Ru(Me-amd)2(CO)2 adsorbed on Ru(0001) precovered with 7.5 O per nm², 1.59 nm² cell, Me-amd: N,N'-dimethylacetamidinate | rev-vdW-DF2 | r_max(Ru–N), adsorbate-internal bonds: 2.19 Å | r_max(Ru–C), adsorbate-internal bonds: 2.18 Å | r_max(C–O), adsorbate-internal bonds: 1.18 Å